The (110) surface of CdSn3Se4 (P4/mmm) (8.8 Å film) was studied in HSE06 hybrid DFT (remark: doubtful: it includes the strain energy of another functional's geometry), where its surface energy γ equals 0.2 J m⁻².
Within r2SCAN meta-GGA, tetragonal NbNi₄P₂ (001) (#136) (7.0-Å-thick slab) is found to have a surface energy γ of 2.2 J m⁻².
tetragonal CoNi₄Cu (101) (#123) (4.8-Å-thick slab) was studied in DFT (PBEsol), where its surface energy γ equals 2.6 J m⁻².
Within DFT (PBEsol), the (010) surface of LiNd2O3H (Immm) (3.6 Å film) is found to have a surface energy γ of 0.9 J m⁻².
The (100) surface of BaPdSn3 (I4mm) (7.3 Å film) was studied in vdW-DF-cx (remark: doubtful: it includes the strain energy of another functional's geometry), where its surface energy γ equals 0.8 J m⁻².
Within PET-OMat-S (machine-learned potential), orthorhombic YMoO₃ (100) (#62) (11.8-Å-thick slab) (remark: not the ground state) is found to have a surface energy γ of 1.4 J m⁻².
Within DFT-LDA, rhombohedral AgCrTe₂ (112̄0) (#166) (5.9-Å-thick slab) (remark: doubtful: it includes the strain energy of another functional's geometry) is found to have a surface energy γ of 0.5 J m⁻².
Within EAM (force field), monoclinic Zr₂Ni₇ (001) (#12) (17.9-Å-thick slab) is found to have a surface energy γ of 2.0 J m⁻².
The (110) surface of Co2NiAg (P4mm) (7.3 Å film) was studied in r2SCAN meta-GGA (remark: doubtful: it includes the strain energy of another functional's geometry), where its surface energy γ equals 1.7 J m⁻².
rhombohedral Sc₂BiSe (101̄0) (#166) (3.4-Å-thick slab) was studied in PET-MAD-S 1.6 (machine-learned potential), where its surface energy γ equals 1.0 J m⁻².
The (110) surface of V4WIr5 (P4/mmm) (7.7 Å film) was studied in r2SCAN meta-GGA, where its surface energy γ equals 3.4 J m⁻².
tetragonal VPdAu (110) (#107) (9.7-Å-thick slab) was studied in HSE06 hybrid DFT (remark: doubtful: it includes the strain energy of another functional's geometry), where its surface energy γ equals 1.6 J m⁻².